Computed values

LaNb7O19 (P321) was studied in r²SCAN, where its electronic dielectric constant equals 5.85, its lattice contribution to the static dielectric constant equals 66.8, its refraction index equals 2.42, its refractive index anisotropy (Δn) equals 0.035, its reflectivity below the band gap equals 0.172 and its electronic polarisability equals 50.3 Å³ per formula unit. Within HSE, BaRh2O6 (P-31m) is found to have an electronic dielectric constant of 9.78, a refraction index of 3.13, a refractive index anisotropy (Δn) of 1.615, a reflectivity below the band gap of 0.266 and an electronic polarisability of 23.6 Å³ per formula unit. Ca12Bi4PN3 (Im-3m) was studied in r²SCAN and r²SCAN+rVV10, where its electronic dielectric constant equals 10.4, its lattice contribution to the static dielectric constant equals 18.2, its refraction index equals 3.23, its refractive index anisotropy (Δn) equals 0.000, its reflectivity below the band gap equals 0.278 and its electronic polarisability equals 90.1 Å³ per formula unit. Within HSE, RbBSe3 (P21/c) is found to have an electronic dielectric constant of 4.44, a refraction index of 2.11, a refractive index anisotropy (Δn) of 0.387, a reflectivity below the band gap of 0.127 and an electronic polarisability of 16.8 Å³ per formula unit. BaTaVO6 (P3) was studied in r²SCAN, where its electronic dielectric constant equals 4.22, its lattice contribution to the static dielectric constant equals 14.7, its refraction index equals 2.05, its refractive index anisotropy (Δn) equals 0.359, its reflectivity below the band gap equals 0.119 and its electronic polarisability equals 16.5 Å³ per formula unit. Within HSE, BiCrF6 (R-3) is found to have an electronic dielectric constant of 2.66, a refraction index of 1.63, a refractive index anisotropy (Δn) of 0.035, a reflectivity below the band gap of 0.058 and an electronic polarisability of 9.98 Å³ per formula unit. AgSeS2O8 (C2/m) was studied in r²SCAN+rVV10 and HSE06 (remark: has imaginary modes), where its electronic dielectric constant equals 3.56, its refraction index equals 1.89, its refractive index anisotropy (Δn) equals 0.240, its reflectivity below the band gap equals 0.094, its electronic polarisability equals 17.7 Å³ per formula unit and its highest polar LO phonon frequency equals 1333 cm-1. Li2PdO2 (Immm) was studied in r²SCAN, where its electronic dielectric constant equals 4.89, its lattice contribution to the static dielectric constant equals 5.57, its refraction index equals 2.21, its refractive index anisotropy (Δn) equals 0.417, its reflectivity below the band gap equals 0.142 and its electronic polarisability equals 6.94 Å³ per formula unit.